Simulation summary

We ran PBE0-D3(BJ) on the gas-phase reaction Si2Cl6 → SiCl4 + SiCl2 and found that its magnitude of the imaginary frequency at the transition state is 131 cm^-1, its Si-Cl bond length in the transition state (breaking bond) is 2.467 Å, its silicon–silicon distance in the transition structure (bond being broken) is 2.539 Å and its d(Si–Cl) at the transition state for the incipient bond is 2.18 Å.
We ran rev-vdW-DF2 on the band of the O-H stretch of OH bonded to Si (2 modes per cell) at the reacting site before the step Mo(CO)6 → Mo(CO)5* + CO on (101) surface of α-cristobalite SiO$_{2}$ with 4.9 Q³ silanols/nm² (1.6 nm² cell) and found that its average length of the bonds undergoing the stretching vibration is 0.976 Å.
We ran PBEsol ΔSCF on r2SCAN+rVV10 geometries on a Ti atom (bonded to 4 Cl, and to N of the surface) of intact adsorbed TiCl4 on clean TiN(100) slab (coverage 0.86 per nm²) (remark: its lab check passed, but had no case like this; its calibration, in a metal, may not carry over; less sure for a transition metal in a compound) and found that its E$_{B}$(Ti 2p3/2) (E$_{F}$ = 0, calibrated to one experimental line) is 454.84 eV.
When TaCl$_{4}$ on Si-terminated TaSi$_{2}$(10$\bar{1}$2) is calculated with detailed balance with unit sticking on RPBE//rev-vdW-DF2 (remark: the same calculation in rev-vdW-DF2 missed its lab check on binding energies; some starts fell apart, so it may be short-lived), the log₁₀ of the desorption rate coefficient in s⁻¹ at 200 °C is 9.3, the log₁₀ of the desorption rate coefficient in s⁻¹ at 300 °C is 10.8 and the log₁₀ of the desorption rate coefficient in s⁻¹ at 400 °C is 11.9.
We ran r2SCAN on r2SCAN+rVV10 geometries on a surface W atom (bonded to H and 10 W, and to N and C of the adsorbate; 0.1 Å above the adsorbate-free surface's top heavy atom) beside reacted Mo(NMe2)4 (split into C8H22MoN4 (on W) and 2 × H (on W)) on clean (110) surface of tungsten (coverage 0.88 per nm²) (remark: other products may be lower) and found that its ground-state partial charge on W from Bader analysis is 0.55 e and its Bader charge on W in the core-hole state, including the charge of the hole is -0.05 e.
When S at the Mo Σ3 (111) symmetric tilt GB with [1$\bar{1}$0] tilt axis (bcc) (one solute atom per 0.69 nm²) is calculated with GGA-PBEsol (remark: the same calculation in r2SCAN missed its lab check), the minimum segregation energy over all sites, relative to a substitutional site in bulk Mo (negative if bound) is -2.00 eV.
We ran ωB97M-V//ωB97X-D3(BJ) on the gas-phase DEA channel GeF$_{4}$(py) + e⁻ → GeF$_{4}$⁻ + py (py: pyridine) (remark: not checked against measurements) and found that its thermochemical onset at 0 K is -0.69 eV.
We ran detailed balance with unit sticking on rev-vdW-DF2 on AlH2Cp adsorbed on Al/Co-terminated CoAl(110) (remark: this method missed its lab check on binding energies) and found that its log₁₀ of the desorption rate coefficient in s⁻¹ at 200 °C is -21.9, its log₁₀ of the desorption rate coefficient in s⁻¹ at 300 °C is -14.7 and its log₁₀ of the desorption rate coefficient in s⁻¹ at 400 °C is -9.7.
When the reaction Si-O + H2O → Si-OH + H-O of one molecule with one Si-O bond in amorphous SiOCN with 11% H (modelled as Si40O40N18C10H14) (mean over 3 typical bonds) is calculated with r2SCAN on r2SCAN+rVV10 geometries (remark: the same calculation in r2SCAN+rVV10 missed its lab check on reaction energies; the glass is a bond-switching model; at some sites the attacked bond doesn't fully break), the product-state energy with the free molecule plus empty glass as the zero of energy (negative = more stable) is 1.15 eV.
When the gas-phase dissociation ZrCpMe → ZrCp + CH3 is calculated with B2GP-PLYP-D3(BJ)//ωB97X-D3(BJ) (remark: not checked against measurements; a ground state's spin is unsure), the bond strength (BDE, 0 K) is 3.16 eV.
When the band of the symmetric N-H stretch of NH2 bonded to Al (one mode per cell) at the reacting site after the step N-H* + Hf(NEtMe)4 → N-Hf(NEtMe)3* + HNEtMe on AlN(10-10), with one NH2 on each top Al and one H on each top N (0.9 nm² cell) is calculated with GGA-PBEsol (remark: not checked against measurements; the product may have lower forms), the out-of-plane IR intensity per cell is 7.0 km/mol.
When the rhodium–platinum neutral-atom pair in isolation (lowest electronic state found, classical scattering by the repulsive part of the potential, by centre-of-mass energy) is calculated with scalar-relativistic PBE0 (remark: not checked against measurements), the σ$_{MT}$(E = 100 eV) is 5.07 Å², the σ$_{MT}$(E = 300 eV) is 3.39 Å², the σ$_{MT}$(E = 1000 eV) is 2.03 Å² and the σ$_{MT}$(E = 3000 eV) is 1.15 Å².